Calculated properties

When orthorhombic tantalum(V) nitride (110) on orthorhombic AlGaN2(100) [wurtzite (11-20)] is calculated with r2SCAN+rVV10 with HSE06 band edges, the ΔEv (film relative to the substrate) is 0.21 eV and the ΔEc (film relative to the substrate) is -1.94 eV.

We ran r2SCAN+rVV10 with HSE06 band edges on cubic strontium zirconate (110) on antifluorite sodium telluride (110) and found that its ΔEv (film relative to the substrate) is -1.41 eV and its ΔEc (film relative to the substrate) is 0.72 eV.

We ran r2SCAN+rVV10 with HSE06 band edges on trigonal CaMg2As2(0001) on A-type neodymium oxide (0001) (remark: 4f levels left out) and found that its ΔEv (film relative to the substrate) is 2.92 eV and its ΔEc (film relative to the substrate) is -0.51 eV.

When rhombohedral boron subphosphide (0001) on cubic zirconia(111) is calculated with r2SCAN+rVV10 with HSE06 band edges, the ΔEv (film relative to the substrate) is 1.50 eV and the ΔEc (film relative to the substrate) is -0.29 eV.